Calculated properties

| Formula | Symmetry | System | Method | Remark | Result | experiment |
|---|---|---|---|---|---|---|
| monoclinic Sr2Ca2SiGeO8 | #5 | - | r²SCAN+D3(BJ) | doubtful | directionally averaged hole effective mass (harmonic mean) 1.970 m0 | - |
| tetragonal Na2KPO4 | #121 | - | DFT-PBEsol | - | static relative permittivity 7.2 | - |
| tetragonal Cs2PbCl2Br2 | #139 | - | DFT-r2SCAN | - | volume 41.5 Å^3/atom | - |
| trigonal Ga4P2AsSb | #156 | uniaxial strain ∥ [1-100]: +1% | DFT-HSE06 | - | calculated E_gap 0.22 eV | - |
| rhombohedral Ti2Se3 | #167 | under biaxial strain of -0.5% in the (0001) plane | GFN1-xTB (tight binding) | - | lowest q = 0 optical phonon frequency ν_opt (minus sign if imaginary) 92.23 cm-1 | - |
| YSi2TaO8 | I-4 | - | DFT (LDA) | doubtful: it includes the strain energy of another functional's geometry | formation energy per atom -3.36 eV/atom | - |
| tetragonal Cs3AuI2 | #139 | - | PET-MAD-S 1.6+D3(BJ) (machine-learned potential) | - | Hill-averaged shear modulus GH 5.09 GPa; Hill-averaged Young's modulus 13.07 GPa; elastic stiffness c11 17.04 GPa; elastic stiffness c12 11.74 GPa; elastic stiffness c13 1.17 GPa; elastic stiffness c33 28.24 GPa | - |
| tetragonal Pt3Cu | #123 | - | AM05 | - | density of states N(E) averaged over approximately EF ± 0.4 eV 1.245 states/eV per atom | - |
| monoclinic W2SnS3Se3 | #8 | under biaxial strain of -0.8% in the (001) plane | optB88-vdW | - | calculated E_gap 0.41 eV | - |
| trigonal LiInTe2 | #164 | uniaxial strain ∥ [11-20]: +0.75% | DFT (LDA) | - | lowest q = 0 optical phonon frequency ν_opt (minus sign if imaginary) 89.46 cm-1 | - |
| Fe4Al3Ge | Im-3m | - | PBEsol+SOC | - | density of states N(E) averaged over approximately EF ± 0.4 eV 1.044 states/eV per atom; maximum site-projected spin moment 0.438 μB; magnitude of the largest atomic orbital magnetic moment 0.025 μB; excess enthalpy over a mechanical mixture of Pm-3m FeAl and Pm-3m FeGe -46.27 meV/atom | - |
| hexagonal Pd3Cu2In | #187 | - | DFT-PBEsol | without LO-TO splitting | maximum zone-center phonon frequency (no LO-TO splitting) 237 cm-1 | - |
| monoclinic Re3S3SeTe2 | #8 | - | TASK | - | magnetic moment per atom 0.11 μB per atom | - |
| orthorhombic AgCu2Sn | #40 | - | DFT-r2SCAN | - | density of states N(E) averaged over approximately EF ± 0.2 eV 0.254 states/eV per atom | - |
| rhombohedral HfSHBr | #160 | - | HSE06+D3 | - | calculated E_gap 3.12 eV | - |
| tetragonal MgBi2 | #98 | - | DFT (LDA) | - | Hill-averaged shear modulus GH 10.87 GPa; Hill-averaged Young's modulus 29.42 GPa; elastic stiffness c11 39.62 GPa; elastic stiffness c12 35.57 GPa; elastic stiffness c13 24.06 GPa; elastic stiffness c33 53.45 GPa | - |
| monoclinic GeBiTe2Se | #5 | under biaxial strain of +1% in the (001) plane | BEEF-vdW | - | lowest q = 0 optical phonon frequency ν_opt (minus sign if imaginary) 23.79 cm-1 | - |
| La3Y2LuSb3Bi3 | Cm | - | DFT-HSE06 | - | formation energy per atom -1.31 eV/atom | - |
| orthorhombic Mg2PtO4 | #65 | - | SevenNet-l3i5 (machine-learned potential) | - | Hill-averaged shear modulus GH 55.52 GPa; Hill-averaged Young's modulus 142.3 GPa; polycrystalline Poisson's ratio ν (Hill average) 0.282; vL (polycrystal) 5.351 km s⁻¹; transverse elastic wave velocity in the polycrystal 2.950 km s⁻¹; θD from elastic constants 434.4 K | - |
| Bi4Se3O4 | Amm2 | - | DFT-PBEsol | - | calculated E_gap 0.53 eV | - |
| rhombohedral ScAlO3 | #148 | - | DFT-PBEsol | - | static relative permittivity 15.6 | - |
| trigonal LiScSeTe | #156 | - | DFT-PBEsol | - | static relative permittivity 16.2 | - |
| rhombohedral In5P3Sb2 | #160 | - | DFT-HSE06 | doubtful: it includes the strain energy of another functional's geometry | formation energy per atom -0.22 eV/atom | - |
| trigonal Hf3WAl2 | #164 | - | DFT-PBEsol | - | elastic stiffness c33 278.2 GPa; elastic stiffness c44 59.96 GPa; polycrystalline Poisson's ratio ν (Hill average) 0.302; vL (polycrystal) 4.467 km s⁻¹; transverse elastic wave velocity in the polycrystal 2.378 km s⁻¹; θD from elastic constants 301.1 K | - |
| Li2CuAsS4 | I-42m | - | DFT (LDA) | - | formation energy per atom -0.68 eV/atom | - |
| orthorhombic Sr3Ga2SnPb | #44 | - | MS-PBEl | - | density of states N(E) averaged over approximately EF ± 0.2 eV 0.308 states/eV per atom | - |
| Pb4SSe2Te | P-4m2 | - | PBEsol+U+SOC | - | volume 39.5 Å^3/atom | - |
| Mg2SSe | P-4m2 | +1.5% biaxial strain in the (100) plane | M05 | - | calculated minimum direct band gap 5.125 eV | - |
| AgCu | Pm-3m | - | DFT-PBEsol | - | formation energy per atom 0.11 eV/atom | - |
| trigonal LiAgCu | #156 | keeping the PdAgCu lattice | DFT-HSE06 | - | calculated E_gap 0.00 eV | - |
| orthorhombic RhAsS | #31 | - | DFT-r2SCAN | - | unit-cell edge length a 3.661 Å; cell parameter along the b axis 4.743 Å; unit-cell edge length c 5.816 Å; crystallographic density Dx 6.903 g/cc; mean nearest-neighbour distance 2.338 Å; S–neighbour distance averaged over the 4 closest atoms 2.396 Å | RhAsS (pyrite type, Pa-3): density = 7.22 g/cm³ (298 K, X-ray density) |
| tetragonal PtAu | #129 | - | HISS+SOC | - | calculated E_gap 0.00 eV | Au0.5Pt0.5 (alloy): band gap = 0 eV (metallic, no gap) |